Computed values

* Mg8Si8SeO23 (Pm, No. 6): DD-RSH-CAM calculated HOMO-LUMO energy gap ΔE_HL 6.929 eV
* BaMnP2S8 (P-3), As substituting for P, 1 in 6: DFT-HSE06 calculated HOMO-LUMO energy gap ΔE_HL 0.534 eV, total magnetization of the cell 9 μB, max. atomic spin moment m_s 3.639 μB
* BaMg2As2 (I4/mmm, No. 139), neutral Li in an interstitial position, 45-atom supercell: DFT-HSE06 calculated HOMO-LUMO energy gap ΔE_HL 0.000 eV
* Al6C3N2 (R-3m, No. 166): r2SCAN+D3(BJ)-ATM calculated HOMO-LUMO energy gap ΔE_HL 0.000 eV
* Sb4Te3 (R-3m, No. 166), Ir on the Sb site (3-fold site), 1-in-16 replacement: DFT (LDA) calculated HOMO-LUMO energy gap ΔE_HL 0.000 eV
* LiNbO3-type ZnGeO3, Rh on the Ge site, 12.5% Rh-doped: DD-PBE0 calculated HOMO-LUMO energy gap ΔE_HL 2.244 eV, total magnetization of the cell 1 μB, max. atomic spin moment m_s 0.619 μB
* In5GaP6 (Cm, No. 8), neutral missing In atom (site 3 of 5), 36-atom supercell: PBEsol+D3(BJ) calculated HOMO-LUMO energy gap ΔE_HL 0.000 eV
* MgCdZnO3 (P63mc), neutral Zn vacancy, 48-atom cell: DFT-HSE06 calculated HOMO-LUMO energy gap ΔE_HL 1.111 eV, total magnetization of the cell 2 μB, max. atomic spin moment m_s 0.626 μB
* MgHgZnSe3 (P3m1): DFT (LDA) calculated HOMO-LUMO energy gap ΔE_HL 0.161 eV
* LaRuSbO6 (P312, No. 149), Cr on the Ru site, 1-in-6 replacement: DFT-PBEsol (remark: doubtful: the moment doesn't fit the electron count, so bands are partly filled on this k-mesh) calculated HOMO-LUMO energy gap ΔE_HL 0.000 eV
* elpasolite-type K2LiFeF6 (Fm-3m, No. 225), neutral F self-interstitial, 30-atom supercell: HISS calculated HOMO-LUMO energy gap ΔE_HL 1.964 eV, total magnetization of the cell 14 μB, max. atomic spin moment m_s 4.296 μB
* ordered InSe0.75S0.25 (Pmm2, No. 25), Ge on the In site (site 4 of 4), 1-in-16 replacement: RS-DDH calculated HOMO-LUMO energy gap ΔE_HL 0.000 eV
* MgHg6Te7 (Cm, No. 8), Se on the Te site (site 7 of 7), 1-in-21 replacement: DFT-HSE06 calculated HOMO-LUMO energy gap ΔE_HL 0.148 eV
* Al4CO4 (Cmc21, No. 36), Nb on the Al site (site 3 of 3), 4.17% Nb-doped: HISS calculated HOMO-LUMO energy gap ΔE_HL 2.698 eV, total magnetization of the cell 2 μB
* ordered Mg0.2Cd0.4Zn0.4O (I-4m2, No. 119), Cu on the Zn site, 1-in-10 replacement: DFT-PBEsol calculated HOMO-LUMO energy gap ΔE_HL 0.000 eV
* RuAl2 (Fddd, No. 70): mBEEF calculated HOMO-LUMO energy gap ΔE_HL 0.148 eV
* BaCaGe (Pnma, No. 62): DFT-PBEsol calculated HOMO-LUMO energy gap ΔE_HL 0.126 eV
* TaSe2, sheet: HSEsol calculated HOMO-LUMO energy gap ΔE_HL 0.000 eV
* TiSnPt2S8 (P3m1, No. 156), neutral Sn self-interstitial, 36-atom supercell: r2SCAN+rVV10 (remark: doubtful: the moment doesn't fit the electron count, so bands are partly filled on this k-mesh) calculated HOMO-LUMO energy gap ΔE_HL 0.000 eV
* Li2EuGeS4 (I-42m, No. 121), Co on the Li site, 1-in-8 replacement: DFT-r2SCAN (remark: doubtful: the run may have ended in a false, metastable or unconverged electronic or spin state) calculated HOMO-LUMO energy gap ΔE_HL 0.000 eV
* In8P5As3 (P3m1), neutral In vacancy (site 3 of 8), 48-atom cell: DFT-PBEsol (remark: doubtful: the moment doesn't fit the electron count, so bands are partly filled on this k-mesh) calculated HOMO-LUMO energy gap ΔE_HL 0.000 eV
* bixbyite In2O3, Mn on the In site (site 1 of 2), 1-in-16 replacement: DFT-HSE06 calculated HOMO-LUMO energy gap ΔE_HL 1.787 eV, total magnetization of the cell 4 μB, max. atomic spin moment m_s 3.822 μB
* Cd3Zn4O7 (Cm, No. 8), Cu on the Zn site (site 3 of 4), 1-in-12 replacement: DFT-r2SCAN calculated HOMO-LUMO energy gap ΔE_HL 0.000 eV
* BiInSb6Te12 (P1, No. 1), Sn on the Sb site (site 4 of 6), 1-in-12 replacement: MS0 calculated HOMO-LUMO energy gap ΔE_HL 0.000 eV
* Fr12Ga17Sn (Cm, No. 8): DFT-HSE06 calculated HOMO-LUMO energy gap ΔE_HL 0.000 eV
* HfZr2SnSe8 (P-3m1), Nb substituting for Hf, 1 in 4: HSE06+D3(BJ) calculated HOMO-LUMO energy gap ΔE_HL 0.000 eV, max. atomic spin moment m_s 0.718 μB
* CsScHgF6 (P312), O substituting for F, 16.7% O: DFT-PBEsol calculated HOMO-LUMO energy gap ΔE_HL 0.253 eV
* CuInGa4Se8 (P-42m, No. 111), neutral H in an interstitial position, 28-atom supercell: DFT (LDA) calculated HOMO-LUMO energy gap ΔE_HL 0.000 eV
* Pb3SnS2Se2 (Cmmm, No. 65), neutral missing Se atom, 32-atom supercell: PBE0 (remark: doubtful: the step to a band edge, which was taken from another method's bands, may not hold here) calculated HOMO-LUMO energy gap ΔE_HL 0.000 eV
* ordered In0.8Ga0.2P0.8Sb0.2 (Cm, No. 8): DFT-PBEsol calculated HOMO-LUMO energy gap ΔE_HL 0.000 eV
* Ga5AlAs2Sb4 (Pm, No. 6): AM05 calculated HOMO-LUMO energy gap ΔE_HL 0.031 eV
* Ga3Al5N7P (P3m1, No. 156): SCAN+rVV10 calculated HOMO-LUMO energy gap ΔE_HL 0.000 eV